PBEsol+DMFT predicts that Ge incorporated on the Ni sublattice in trirutile NiTa2O6 (1-in-4 replacement) has a largest persistent d-electron local moment in the paramagnet of 1.871 μ_B and an instantaneous d-shell moment (maximum over sites) of 1.911 μ_B.